Simulation summary

atomic O adsorbed on amorphous SiO2 with 4.1 F per nm², surface concentration 0.69E14 cm-2
functional: r2SCAN+rVV10
remark: not checked against measurements; distant slab atoms move, so it may depend on the cell's size; one small patch, and a learned potential made the glass; the surface is metastable, as it has a lower form; a bond of the surface opens
adsorption energy (negative if bound): -1.60 eV
adsorption energy (against half a free O2 molecule): 1.23 eV

MoO2Br2/CH3OH process for Mo, MoO2Br2(g) + 3 CH3OH(g) → Mo(s) + 3 HCHO(g) + 2 HBr(g) + 2 H2O(g)
functional: RPBE//rev-vdW-DF2
remark: this method missed its lab check, putting depositions too far uphill
electronic reaction energy: 4.12 eV
reaction free energy with each gas at 1 bar (200 °C): 1.73 eV
reaction free energy with each gas at 1 bar (300 °C): 1.33 eV
reaction free energy with each gas at 1 bar (400 °C): 0.94 eV